At the r²SCAN+U level, the (100) facet of Cs3MnF7 [P4/mbm] (outermost layer Cs, subsurface F) shows a surface energy of 0.18 J/m2.
At the r²SCAN level, the (010) facet of Y3AsO6 [Cmc21] (outermost layer As, subsurface 2 O, O and 2 Y) shows a surface energy of 1.32 J/m2.
According to r²SCAN+rVV10, the (110) surface of zinc-blende MgSe [F-43m] (ending in MgSe over MgSe) has a surface energy of 0.64 J/m2.
At the r²SCAN+rVV10 level, the (100) facet of PbS3 [P21/m] (outermost layer Pb, subsurface S) shows a surface energy of 0.23 J/m2.
At the r²SCAN level, the (100) facet of Nd2Ta2O7Cl2 [C2/m] (outermost layer Cl (out of OCl), subsurface Nd, O (out of OCl) and O) shows a surface energy of 0.76 J/m2.
According to r²SCAN, the (101) facet of BeZnSn2As4 [I-42m] (outermost layer a half layer of Zn, subsurface As) has a surface energy of 1.00 J/m2.
At the r²SCAN level, the (11-20) facet of K2Sn(NH2)6 [R-3] (outermost layer H, subsurface H, H, N, H, H, 2 N and H) shows a surface energy of 0.13 J/m2.
At the r²SCAN level, the (010) facet of Sr3In2Ge [Cmcm] (outermost layer Sr, subsurface 2 Sr) shows a surface energy of 0.39 J/m2.
At the r²SCAN level, the (10-10) facet of Ca3Mg3In2Ga [P-62m] (outermost layer Ca, subsurface In) shows a surface energy of 0.88 J/m2.
At the r²SCAN level, the (210) surface of Pr2TiO5 [Pnma] (ending in 3 O over 2 O) shows a surface energy of 0.78 J/m2.
According to r²SCAN, the (110) facet of NiGaGe [F-43m] (outermost layer NiGaGe, subsurface NiGaGe) has a surface energy of 1.23 J/m2.
At the r²SCAN level, the (10-10) facet of MoNiP8 [P-31c] (outermost layer MoP4, subsurface 2 P) shows a surface energy of 1.12 J/m2.
According to r²SCAN, the (01-12) surface of CdCN2 [R-3m] (ending in N over CdC) has a surface energy of 0.41 J/m2.
At the r²SCAN level, the (10-1) facet of Cs2PaF7 [C2/c] (outermost layer F, subsurface Cs) shows a surface energy of 0.18 J/m2.
At the r²SCAN level, the (100) facet of umangite (Cu3Se2) (outermost layer a half layer of Cu, subsurface Cu and Se) shows a surface energy of 0.53 J/m2.
According to r²SCAN, the (301) facet of CoPd8 [I4/mmm] (outermost layer CoPd8, subsurface CoPd8) has a surface energy of 1.55 J/m2.
According to r²SCAN+rVV10, the (001) facet of Sr6Bi3O2 [I4/mmm] (outermost layer Sr, subsurface Bi) has a surface energy of 0.42 J/m2.
At the r²SCAN+rVV10 level, the (10-10) facet of CaAl2Si2-type BaMg2As2 (outermost layer a half layer of Ba, subsurface MgAs) shows a surface energy of 0.90 J/m2.
At the r²SCAN level, the (001) facet of BaAu2P4 [Fddd] (outermost layer a half layer of Ba, subsurface 2 P) shows a surface energy of 0.45 J/m2.
At the r²SCAN level, the (103) surface of LuCu2Si2 [I4/mmm] (ending in Cu over Si) shows a surface energy of 1.45 J/m2.
According to r²SCAN+rVV10, the (10-11) facet of Ba2N [R-3m] (outermost layer Ba, subsurface N) has a surface energy of 0.37 J/m2.
According to r²SCAN+U, the (110) facet of NiP2O6 [C2/c] (outermost layer a half layer of Ni, subsurface Ni and O) has a surface energy of 0.83 J/m2.
At the r²SCAN level, the (100) facet of Ba2PdF6 [Cmce] (outermost layer a half layer of Pd, subsurface 2 F) shows a surface energy of 0.27 J/m2.
According to r²SCAN, the (10-10) facet of CoSn-type FeSn (outermost layer a half layer of FeSn, subsurface Sn) has a surface energy of 1.02 J/m2.